Calculated properties

Compound	System	Theory	Remark	Result
gas-phase dissociative electron attachment e⁻ + Rh(C5Me5)(C2H4) → Rh(C2H4)⁻ + C5Me5	-	r2SCAN-D4//ωB97X-D3(BJ)	not checked against measurements	thermochemical threshold energy at 0 K 2.62 eV
reaction Mo(N(CH3)2)* → Mo(CH3NCH2)* + H* on Mo(110)	-	harmonic transition-state theory on RPBE//rev-vdW-DF2	-	log10 of the forward rate constant in s⁻¹ (200 °C) 5.1; log10 of the forward rate constant in s⁻¹ (300 °C) 6.4; log10 of the forward rate constant in s⁻¹ (400 °C) 7.4; log10 of the backward rate constant in s⁻¹ (300 °C, per site at unit coverages) 0.9
the gas-phase dissociative ionization e⁻ + SiMe2(OSiMe3) → SiMe(OSiMe3) + CH3⁺ + 2 e⁻	-	PBE0-D3(BJ)//ωB97X-D3(BJ)	not checked against measurements	thermochemical threshold energy at 0 K 12.44 eV
α-cristobalite SiO2(101) with 4.9 Q3 silanols (single Si-OH) per nm²	reaction O-SiMe3* + O3 → O-SiMe2(CH2-OOOH)* (oxidant's insertion; following O-H* + SiMe3(NMe2) → O-SiMe3* + HNMe2; the grafted Si is bonded to one O of the surface), 1.63 nm² cell	r2SCAN+rVV10	not checked against measurements	adsorption energy before reaction (negative if bound) -0.36 eV; reaction energy (from the separated reactants to the product) -1.97 eV; reaction energy (from the separated reactants to the product, at the best site found) -2.16 eV
Co(0001) (clean surface)	reaction CoCp2 → C10H9Co* + H* (by C-H scission; CoCp2 = bis(cyclopentadienyl)cobalt) at a full inhibitor layer of aniline (bound by aniline → C6H6N* + ½ H2; 2.0 per nm²), less one molecule per cell,, 1.47 nm² cell, gas at 10 Pa	transition-state theory on optB88-vdW//r2SCAN+rVV10	not checked against measurements; an unconfirmed saddle; with estimated vibrations	log10 of the rate constant of the reaction from the adsorbed state in s⁻¹ (250 °C) 9.0
gaseous Co(mmp)3	mmp: 1-methoxy-2-methyl-2-propoxo	r2SCAN-D4//PBE0-D3(BJ)	a ground state's spin is unsure	energy of the triplet relative to the quintet 4.5 kJ/mol; energy of the broken-symmetry singlet relative to the quintet 33.1 kJ/mol
Al2O3-covered Si(001)	Al atom (bonded to 5 O at 1.79 to 1.98 Å; 7.0 Å into the amorphous Al2O3 from the interface) in a stack	DFT-HSE06	one small model of the interface	intrinsic-atomic-orbital (IAO) charge of Al (ground state) 1.36 e
the product complex of the gas-phase protolysis Ir(Me-amd)(CO)2 + N2H4 → Ir(NH2NH)(CO)2 + HMe-amd	singlet; HMe-amd: N,N'-dimethylacetamidine, Me-amd: N,N'-dimethylacetamidinate	ωB97X-D3(BJ)	-	Ir-N distance (bond that the reaction breaks) 2.12 Å; Ir-N Mayer bond order (bond that the reaction breaks) 0.43; H-N distance (bond that the reaction breaks) 1.93 Å; H-N Mayer bond order (bond that the reaction breaks) 0.10; Ir-N distance (bond that the reaction forms) 2.05 Å; Ir-N Mayer bond order (bond that the reaction forms) 0.72